compound; space group; case; method; remark; surface energy per unit area [J/m^2]
Au6Ta8W7(001) slab; I4/mmm; -; DFT-r2SCAN; -; 1.70
Li2Sn3Br8; C2/m; (111) surface; DFT-r2SCAN; -; 0.06
TlLaW2O8; I-4; (123) surface; DFT-r2SCAN; perhaps lowered by a distortion; 0.46
Zr6GeSi; Amm2; (100) surface; DFT-r2SCAN; -; 1.85
Al2MgP4Si(210) slab; Pmn2_1; -; DFT-r2SCAN; -; 0.86
Ge3OZr5(10-12) slab; P6_3/mcm; -; DFT-PBEsol; -; 1.88
L12 Al3Gd(111) slab; -; -; DFT-r2SCAN; -; 1.31
Sb2TiZn(101) slab; I-42d; -; r²SCAN+rVV10; may be polar; 0.30
Pt3Ga2GeSi3; Imm2; (101) surface; DFT-r2SCAN; -; 0.95
AlCTa3(001) slab; Cmcm; -; DFT-r2SCAN; -; 2.56
BMn3(112) slab; Cmcm; -; DFT-r2SCAN; -; 2.29
AgBa2CsF2Hg2Se2Te2(021) slab; Cm; -; DFT-r2SCAN; -; 0.31
Ti4AlSnB3N; P-6m2; (0001) surface; DFT-r2SCAN; -; 0.31
orthorhombic Ni2Si(101) slab; -; no spin; DFT-r2SCAN; -; 2.04
Al2Ca3O12Te2(100) slab; I4_1/acd; -; DFT-r2SCAN; -; 1.03
Cs2Cd3S4; Pnma; (301) surface; r²SCAN+rVV10; -; 0.52
F2O5Zn6(001) slab; I-4m2; -; DFT-r2SCAN; -; 0.12
Ba2MgS3(111) slab; Pnma; -; r²SCAN+rVV10; -; 0.77
CuKSe3Zr(011) slab; Cmcm; -; DFT-r2SCAN; -; 0.39
CoFe3Si4(11-23) slab; R3; -; DFT-r2SCAN; -; 2.19
chalcopyrite MgP2Sn(110) slab; -; -; DFT-r2SCAN; -; 0.80
As4Ga2MgSi(110) slab; I-42m; -; DFT-r2SCAN; -; 0.72
Au3CsS2(0001) slab; P-3m1; -; r²SCAN+rVV10; -; 0.28
AcI3(10-10) slab; P6_3/m; -; r²SCAN+rVV10; -; 0.18